First-principles data

Task: estimate the DFT (PBEsol) result for S substituting for Ni (site 1 of 2) in BaNi4O8 (space group R-3m) (1 in 8).
Answer: lattice parameter along the a axis 5.659 angstrom, c-axis length 18.16 angstrom, average distance from the dopant site to its 6 nearest neighbors 1.695 angstrom and relative change in mean atomic volume -2.126 %

Task: estimate the r2SCAN meta-GGA result for a Sb_Cu center in CaCuPtO4 (space group Imma, #74) (1-in-4 replacement).
Answer: lattice parameter along the a axis 6.065 angstrom, length of lattice vector b 6.212 angstrom, c-axis length 9.892 angstrom, average distance from the dopant site to its 4 nearest neighbors 2.275 angstrom and relative change in mean atomic volume 4.053 %

Q: What does r2SCAN meta-GGA give for Cs2PdAuO4 (space group Amm2, #38)?
A: The lattice parameter along the a axis is 5.999 angstrom, the length of lattice vector b is 5.194 angstrom, the c-axis length is 12.52 angstrom, the ρ_calc is 5.392 g cm⁻³, the average nearest-neighbour interatomic distance is 2.235 angstrom and the minimum nearest-neighbour distance is 1.983 angstrom.

Q: What does r2SCAN meta-GGA give for a Ni_Hg center in cubic HgTe (space group F-43m, #216) (1-in-16 replacement)?
A: The lattice parameter along the a axis is 6.519 angstrom, the average distance from the dopant site to its 4 nearest neighbors is 2.537 angstrom and the relative change in mean atomic volume is -2.437 %.